Calculated properties

Within r2SCAN+rVV10, a free-standing (10-10) film of 4 cation layers cut from hexagonal (P-3m1) La2O3 (indexed on a 3.9 × 3.9 × 6.1 Å cell, 2×1 cell, with 5 H2O taken up on each face per 48 Å² cell) (remark: not checked against measurements) is found to have a mean bond length of O bound to 4 cations (at the surface) of 2.36 Å, a mean Bader charge of O bound to 4 cations (at the surface) of -1.34 e, a mean bond length of OH bound to 2 cations (at the surface) of 2.53 Å, a mean Bader charge of OH bound to 2 cations (at the surface) of -0.75 e, a mean bond length of OH bound to 4 cations (at the surface) of 2.74 Å and a mean Bader charge of OH bound to 4 cations (at the surface) of -0.75 e.